First-principles data

## ordered Sr0.5Ca0.5MgSn (space group P3m1)
r²SCAN results
absorption of a small sphere in water (400 to 700 nm): 12 μm²/μm³
absorption of a small sphere in water (700 to 1350 nm): 1.1 μm²/μm³

## AgZn (space group Cmmm)
r²SCAN results
absorption of a small sphere in water (400 to 700 nm): 19 μm²/μm³
absorption of a small sphere in water (700 to 1350 nm): 1.5 μm²/μm³

## Hf5La (space group P-62m)
r²SCAN results
absorption of a small sphere in water (400 to 700 nm): 12 μm²/μm³
absorption of a small sphere in water (700 to 1350 nm): 3.9 μm²/μm³

## Ba5SnGe2 (space group I4/mcm)
r²SCAN results
absorption of a small sphere in water (400 to 700 nm): 18 μm²/μm³
absorption of a small sphere in water (700 to 1350 nm): 4.4 μm²/μm³

## Ga3ZnZr2 (space group Fmmm)
r²SCAN results
absorption of a small sphere in water (400 to 700 nm): 11 μm²/μm³
absorption of a small sphere in water (700 to 1350 nm): 5.4 μm²/μm³

## SnGa3Pd4La2 (space group P-4m2)
r²SCAN results
absorption of a small sphere in water (400 to 700 nm): 28 μm²/μm³
absorption of a small sphere in water (700 to 1350 nm): 4.8 μm²/μm³

## SrPt2Zn2 (space group I4/mmm)
r²SCAN results
absorption of a small sphere in water (400 to 700 nm): 25 μm²/μm³
absorption of a small sphere in water (700 to 1350 nm): 3.2 μm²/μm³

## ZnPtMnCr (space group F-43m)
r²SCAN results
absorption of a small sphere in water (400 to 700 nm): 15 μm²/μm³
absorption of a small sphere in water (700 to 1350 nm): 8.1 μm²/μm³

## IrScGe (space group P4/nmm)
r²SCAN results
absorption of a small sphere in water (400 to 700 nm): 10 μm²/μm³
absorption of a small sphere in water (700 to 1350 nm): 6.5 μm²/μm³

## Ca3Rh3Zn8 (space group Immm)
r²SCAN results
absorption of a small sphere in water (400 to 700 nm): 20 μm²/μm³
absorption of a small sphere in water (700 to 1350 nm): 4.4 μm²/μm³

## La2MgCoTe (space group P4/mmm)
r²SCAN+rVV10 results
absorption of a small sphere in water (400 to 700 nm): 14 μm²/μm³
absorption of a small sphere in water (700 to 1350 nm): 8.9 μm²/μm³

## Zn15Ni2Ca2 (space group R-3m)
r²SCAN results
absorption of a small sphere in water (400 to 700 nm): 15 μm²/μm³
absorption of a small sphere in water (700 to 1350 nm): 3.4 μm²/μm³

## YRu2AlC (space group Cmcm)
r²SCAN results
absorption of a small sphere in water (400 to 700 nm): 16 μm²/μm³
absorption of a small sphere in water (700 to 1350 nm): 6.7 μm²/μm³

## GaNi2Sc4Ge4 (space group C2/m)
r²SCAN results
absorption of a small sphere in water (400 to 700 nm): 13 μm²/μm³
absorption of a small sphere in water (700 to 1350 nm): 4.5 μm²/μm³

## Be13Eu (space group Fm-3c)
r²SCAN results
absorption of a small sphere in water (400 to 700 nm): 17 μm²/μm³
absorption of a small sphere in water (700 to 1350 nm): 5.4 μm²/μm³

## PuPaP2 (space group R-3m)
r²SCAN results
absorption of a small sphere in water (400 to 700 nm): 13 μm²/μm³
absorption of a small sphere in water (700 to 1350 nm): 7.4 μm²/μm³

## Pd12TiMg3 (space group P4/mmm)
r²SCAN results
absorption of a small sphere in water (400 to 700 nm): 14 μm²/μm³
absorption of a small sphere in water (700 to 1350 nm): 4.8 μm²/μm³

## Bi3Zr10Sb3 (space group P-62m)
r²SCAN results
absorption of a small sphere in water (400 to 700 nm): 15 μm²/μm³
absorption of a small sphere in water (700 to 1350 nm): 4.8 μm²/μm³

## Pt2Rh4Sc2B (space group I4/mmm)
r²SCAN results
absorption of a small sphere in water (400 to 700 nm): 10 μm²/μm³
absorption of a small sphere in water (700 to 1350 nm): 5.8 μm²/μm³

## Pt3YSb (space group I4mm)
r²SCAN results
absorption of a small sphere in water (400 to 700 nm): 14 μm²/μm³
absorption of a small sphere in water (700 to 1350 nm): 4.2 μm²/μm³

## Li3Sr2HgSb4 (space group P-4m2)
r²SCAN+rVV10 results
absorption of a small sphere in water (400 to 700 nm): 13 μm²/μm³
absorption of a small sphere in water (700 to 1350 nm): 11 μm²/μm³

## Y2Pd3GaSi4 (space group P-4m2)
r²SCAN results
absorption of a small sphere in water (400 to 700 nm): 15 μm²/μm³
absorption of a small sphere in water (700 to 1350 nm): 7.2 μm²/μm³

## GaZnScCa (space group F-43m)
r²SCAN results
absorption of a small sphere in water (400 to 700 nm): 16 μm²/μm³
absorption of a small sphere in water (700 to 1350 nm): 8.1 μm²/μm³

## RuIr6Cu (space group P4/mmm)
r²SCAN results
absorption of a small sphere in water (400 to 700 nm): 7.0 μm²/μm³
absorption of a small sphere in water (700 to 1350 nm): 1.5 μm²/μm³